We ran HSE06+D3 on InSH (space group Pm) (-2% uniaxial strain along [001]) and found that its a is 3.867 Å, its lattice parameter b is 10.50 Å, its lattice constant c is 3.792 Å, its mass density is 3.660 g/cm^3, its average distance from each atom to its closest neighbor is 1.919 Å and its minimum first-shell coordination distance d_min of S is 2.505 Å. When rhombohedral LaNiO3 is calculated with PBEsol (remark: doubtful: the average over energy may be far from the value at the Fermi level itself, and can even change the other way), the density of states N(E) averaged over approximately E_F ± 0.2 eV is 0.390 states/eV per atom. When orthorhombic YCrO3 (+1.6% axial strain in the [100] direction) is calculated with r²SCAN (remark: not the ground state), the longest Y–neighbour distance in the first coordination sphere is 2.639 Å and the average transverse strain is -0.530 %. When CdAs2S4 (space group R-3m) is calculated with HSE06+D3, the theoretical band-gap energy is 1.31 eV.